Computed values

Compound & System & Theory & Remark & Result \\
\hline
SiO$_2$(101) surface in the α-cristobalite phase with a silanol number of 4.9 OH/nm² (single silanols) & etch step (*O)SiF3 + HBr(g) → *OH + SiBrF3(g) (HBr breaking the last Si-O back bond; once the site has reacted with 2 HF), A$_{cell}$ = 1.63 nm² & r²SCAN+rVV10 & this method missed its lab check on barriers; a higher saddle may lie on the way; the saddle covers only a later part of the step & reaction barrier measured from the adsorbed initial state 1.33 eV \\
Si(100)-(2×1) with a monolayer of hydrogen (one H on every dimerized Si) & reaction Si-H* + Zr(NMe2)4 → Si-NMe2* + ZrH(NMe2)3 (ligand's swap with surface hydrogen), A$_{cell}$ = 1.18 nm² & HSE06-D3(BJ)//r²SCAN+rVV10 & not checked against measurements & ΔE‡ relative to the adsorbed reactants 0.68 eV; energy of the activated complex with the isolated reactants taken as zero -0.14 eV; reverse activation barrier E$_a$,r with respect to the adsorbed products 0.67 eV; largest energy rise from any state to any later state along the reaction coordinate, including product desorption 1.18 eV \\